DFT results

Within r²SCAN+rVV10, a surface Zn atom (bonded to O and 2 F, and to F of the adsorbate; 0.8 Å below the adsorbate-free surface's top heavy atom) beside reacted F2 (split into 2 × F (on Zn)) on fluorinated wurtzite ZnO(10$\bar{1}$0) with 11.9 F per nm² (0.75 nm⁻² coverage) (remark: the surface is metastable, as it has a lower form; other products may be lower) is found to have a bonded Zn–O distance of 1.87 Å, a shortest Zn–F bond length of 1.93 Å, a longest Zn–F bond length of 1.94 Å and a surface–adsorbate Zn–F bond length of 2.01 Å.